First-principles data

vdW-DF3-opt2 run on Rb2KCu3As2 in R-3m, No. 166 finished: electron effective mass = 0.42 m_e
LDA run on Pb3Zn4Te7 in Cm, No. 8 (remark: doubtful) finished: electron effective mass = 0.69 m_e
LDA run on LiAg2Cl3 in Cmcm, No. 63 finished: electron effective mass = 0.32 m_e
optB88-vdW run on Mg2SnSiN4 in I-42m, No. 121, at 4.5 GPa finished: electron effective mass = 0.26 m_e
r2SCAN+D3(BJ) run on C18H14O2S2 in P-1, No. 2 finished: electron effective mass = 1.21 m_e
rev-vdW-DF2 run on KTaO3 in Pm-3m finished: electron effective mass = 0.39 m_e; vs lab value: electron mass 0.8 m_e (perovskite, density-of-states, Seebeck coefficient)
r²SCAN run on BaLa2O4 in Cmcm, No. 63, -0.75% uniaxial strain along [100] finished: electron effective mass = 0.73 m_e
r2SCAN+D3(BJ) run on C5H7N11O6 in P-1, No. 2, at 2 GPa (remark: doubtful) finished: electron effective mass = 5.33 m_e
TPSS run on Ca2NCl in R-3m, +3% shear strain between [1-100] and [11-20] (remark: doubtful) finished: electron effective mass = 0.59 m_e
GGA-PBEsol run on Cs2SiH6 in Fm-3m, No. 225, +2% uniaxial strain along [001] finished: electron effective mass = 0.42 m_e
LDA run on PbGe3O8 in C2/m, No. 12, on the lattice of SnGe3O8 finished: electron effective mass = 0.21 m_e
r2SCAN+rVV10 run on 2H-tungsten(IV) selenide, +3.38% shear strain between [11-20] and [1-100] (remark: doubtful) finished: electron effective mass = 0.51 m_e
r2SCAN+SOC run on InAl2P2Sb in Cm (remark: doubtful) finished: electron effective mass = 0.35 m_e
AK13 run on Cd2HgZn2Te5 in R3m, No. 160 finished: electron effective mass = 0.13 m_e
N12 run on hexagonal zinc telluride in P6_3mc, No. 186, -2.4% biaxial strain in the (10-10) plane, other dimensions held finished: electron effective mass = 0.14 m_e; vs lab value: unstrained ZnTe (cubic, F-43m): electron mass 0.122 m_e
LDA run on C4H5N2O3P in P2_1/c, No. 14 finished: electron effective mass = 2.92 m_e
WC run on Sr2AlBiO6 in I4/m, No. 87 finished: electron effective mass = 0.37 m_e
GGA-PBEsol run on InGaSSe in Pmn2_1, No. 31 (remark: doubtful: it relaxed to a cell whose proportions differ from the given one's by over 8%) finished: electron effective mass = 0.21 m_e
OFR2 run on Sr4MgO5 in I4/mmm finished: electron effective mass = 0.59 m_e
HSE12s run on Au3VSSe3 in R3m, No. 160 finished: electron effective mass = 2.48 m_e
GGA-PBEsol run on Na5AgAs2S8 in Pm, No. 6, -1.5% uniaxial strain along [010] (remark: doubtful) finished: electron effective mass = 0.39 m_e
HSE run on CsRbAg6Te4 in C2/m, No. 12, -0.8% uniaxial strain along [001] finished: electron effective mass = 0.73 m_e
r²SCAN run on La4PdO7 in C2/m, No. 12, -3% uniaxial strain along [100] (remark: doubtful) finished: electron effective mass = 0.48 m_e
GGA-PBEsol run on Mg2AlSbN4 in Pmn2_1, No. 31, -0.75% uniaxial strain along [001] finished: electron effective mass = 0.22 m_e
mTASK run on Cs4Ag2AsSb in Amm2, No. 38 (remark: doubtful) finished: electron effective mass = 0.59 m_e
GLLB-SC run on CdSiN2 in I-42d, No. 122, +2.4% biaxial strain in the (001) plane, other dimensions held finished: electron effective mass = 0.29 m_e
r²SCAN run on C6H11NO2 in Pna2_1, No. 33, at 8 GPa finished: electron effective mass = 1.80 m_e
r2SCAN+D3(BJ) run on C2HgN2S2 in C2/m, No. 12 finished: electron effective mass = 0.92 m_e
r2SCAN+rVV10 run on Cu2MnHfS4 in I-42m, No. 121 finished: electron effective mass = 1.03 m_e
r²SCAN run on Na2Se5 in C2/m finished: electron effective mass = 0.26 m_e
optB86b-vdW run on Sc2Ga4AlInO12 in C2 finished: electron effective mass = 0.34 m_e
BLYP run on LiTiIrSn in F-43m, No. 216 finished: electron effective mass = 0.90 m_e